{"compound": "Ti10VSb5", "space_group": "C2, monoclinic", "system": "neutral Sb monovacancy (next to 10 Ti), cell size N_atoms = 32", "method": "HSE06 hybrid DFT", "electronic density of states near the Fermi level (within about 0.4 eV) [states/eV per atom]": 0.632}
{"compound": "Pt9Sn2Bi", "space_group": "P4/mmm, tetragonal", "system": "neutral Bi-on-Pt antisite defect (site 4 of 4), 24-atom supercell, referenced to the pure elements", "method": "OFR2", "remark": "doubtful: it includes the strain energy of another functional's geometry", "formation enthalpy [eV]": 1.75}
{"compound": "NbW3(110) slab", "space_group": "Fm-3m, cubic", "system": "d_slab = 4.5 Å", "method": "HSE06 hybrid DFT", "theoretical band gap Eg [eV]": 0.00}
{"compound": "Ca2Zn4GeSi3", "space_group": "C222", "method": "r2SCAN meta-GGA", "a-axis length [Å]": 5.909, "unit-cell edge length b [Å]": 5.922, "cell length c [Å]": 10.44}
{"compound": "SnGeSb4Te8", "system": "Bi on the Te site (site 1 of 4) in a sheet, substitution level 1/16", "method": "r2SCAN meta-GGA", "substitutional energy [eV]": 1.16}
{"compound": "CaRuPd2Ga4", "space_group": "R-3m, rhombohedral", "system": "neutral Ga-on-Pd antisite defect, 32-atom supercell, referenced to the pure elements", "method": "TM", "remark": "doubtful: it includes the strain energy of another functional's geometry", "formation enthalpy [eV]": 0.94}
{"compound": "chromium phosphide", "system": "film with its surfaces parallel to the (100) planes, thickness ≈ 9 Å", "method": "DFT (PBEsol)", "electronic density of states near the Fermi level (within about 0.2 eV) [states/eV per atom]": 0.746, "spin polarization near the Fermi level [%]": 20.12, "highest spin moment of any atom [μB]": 2.564}
{"compound": "Mg4Sc3Ag", "space_group": "P4/mmm, tetragonal", "method": "DFT (PBEsol)", "remark": "without LO-TO splitting", "top zone-centre optical mode [cm^-1]": 269}
{"compound": "MnRhP(010) slab", "space_group": "Pnma, orthorhombic", "system": "d_slab = 7.2 Å", "method": "DFT (PBEsol)", "workfunction [eV]": 4.60}
{"compound": "manganese dioxide(110) slab", "space_group": "I4/m, tetragonal", "system": "d_slab = 20.6 Å", "method": "HSE06 hybrid DFT", "remark": "not the ground state", "highest spin moment of any atom [μB]": 2.774}
{"compound": "FeCo2Ni(110) slab", "space_group": "P4mm, tetragonal", "system": "d_slab = 5.2 Å", "method": "HSE06 hybrid DFT", "remark": "doubtful: it includes the strain energy of another functional's geometry", "surface energy per unit area [J m-2]": 1.77}
{"compound": "BaMgGe", "space_group": "P2_13, cubic", "method": "r2SCAN meta-GGA", "E_f [eV/atom]": -0.56}
{"compound": "TaSn4S6Se4", "space_group": "P3m1", "method": "HSEsol", "electronic density of states near the Fermi level (within about 0.4 eV) [states/eV per atom]": 0.142}
{"compound": "La6Rh10Pt2Ga3As9", "space_group": "P2, monoclinic", "system": "dopants far apart", "method": "DFT (PBEsol)", "electronic density of states near the Fermi level (within about 0.4 eV) [states/eV per atom]": 0.650}
{"compound": "SnSi3", "space_group": "P-4m2, tetragonal", "system": "neutral Sn-on-Si antisite defect (site 3 of 5), cell size N_atoms = 24", "method": "OFR2", "theoretical energy gap between occupied and unoccupied states [eV]": 0.101}
{"compound": "Ti3O4", "space_group": "I4/mmm, tetragonal", "system": "F on the O site (4-fold site), substitution level 1/20", "method": "r2SCAN meta-GGA", "electronic density of states near the Fermi level (within about 0.4 eV) [states/eV per atom]": 0.384}
{"compound": "ScPdAu4(010) slab", "space_group": "C2/m, monoclinic", "system": "d_slab = 4.3 Å", "method": "HSE06 hybrid DFT", "remark": "doubtful: it includes the strain energy of another functional's geometry", "surface energy per unit area [J m-2]": 1.15}
{"compound": "BaSr2CaSb2O(100) slab", "space_group": "I4mm, tetragonal", "system": "d_slab = 7.4 Å", "method": "DFT-LDA", "theoretical band gap Eg [eV]": 0.00}
{"compound": "Ca2Pt3Cu", "space_group": "R-3m, rhombohedral", "system": "neutral Ca monovacancy, cell size N_atoms = 24", "method": "r2SCAN meta-GGA", "mean outward displacement of first-shell atoms from the defect site [Å]": -0.044, "maximum atomic displacement in the host lattice [Å]": 0.439}
{"compound": "Cd3ZnTe4", "space_group": "I-42m, tetragonal", "method": "vdW-DF-cx", "E_f [eV/atom]": -0.30}
{"compound": "NiWO4", "space_group": "P2/c", "system": "Sb substituting for W, 12.5% Sb", "method": "r2SCAN meta-GGA", "remark": "not the ground state", "a-axis length [Å]": 4.569, "unit-cell edge length b [Å]": 5.639, "cell length c [Å]": 4.920, "average of the 6 shortest interatomic distances from the doping site [Å]": 1.997, "change in cell volume per atom [%]": -0.341}
{"compound": "Mg2ZnS2Se", "space_group": "Cmc21", "method": "DFT (PBEsol)", "E_f [eV/atom]": -1.15}
{"compound": "MgZrPd", "space_group": "P31m, trigonal", "system": "Hf on the Zr site, substitution level 1/9", "method": "HISS", "electronic density of states near the Fermi level (within about 0.4 eV) [states/eV per atom]": 0.635}
{"compound": "ScGaN2", "space_group": "R-3m", "system": "neutral Ga-on-Sc antisite, 28-atom cell, from the pure elements", "method": "BEEF-vdW", "formation enthalpy [eV]": 3.80}